First-principles data

Formula & Symmetry & Theory & Remark & Ratio of bulk to shear moduli (K/G) & Longitudinal wave velocity [km/s] & Transverse speed of sound [km/s] & Average sound velocity [km/s] & Θ$_{D}$ [K] & Minimum lattice thermal conductivity κ$_{min}$ [W m-1 K-1] \\
\hline
C10H24Cl4CuN4S2 & P-1 & r2SCAN+rVV10 & - & 2.13 & 4.00 & 2.15 & 2.40 & 330 & 0.99 \\
Ba3Zr2S7 & I4/mmm & r2SCAN+rVV10 & - & 1.94 & 5.16 & 2.85 & 3.17 & 317 & 0.68 \\
Hf$_{3}$Ni$_{4}$Si$_{2}$ & P$\bar{6}$2m, hexagonal & DFT (r2SCAN) & metallic, and in good metals electrons carry most of the heat & 2.47 & 5.11 & 2.62 & 2.94 & 360 & 0.98 \\
Sc$_{2}$Ni$_{3}$Cu & P6$_{3}$/mmc, hexagonal & DFT (r2SCAN) & metallic, and in good metals electrons carry most of the heat & 2.57 & 5.76 & 2.92 & 3.27 & 407 & 1.1 \\
CaY$_{5}$Al$_{3}$ & P6$_{3}$/mcm, hexagonal & DFT (r2SCAN) & metallic, and in good metals electrons carry most of the heat & 1.47 & 5.10 & 3.04 & 3.37 & 335 & 0.69 \\
RbGd$_{2}$CuSe$_{4}$ & Cmcm, orthorhombic & r2SCAN+rVV10 & - & 1.82 & 3.78 & 2.13 & 2.37 & 237 & 0.50 \\
Sr$_{8}$Ag$_{2}$N & C2/m, monoclinic & r2SCAN+rVV10 & metallic, and in good metals electrons carry most of the heat & 2.19 & 2.92 & 1.55 & 1.74 & 151 & 0.29 \\
VPd$_{5}$Al & P4/mmm, tetragonal & DFT (r2SCAN) & metallic, and in good metals electrons carry most of the heat & 2.30 & 5.19 & 2.72 & 3.05 & 366 & 0.97 \\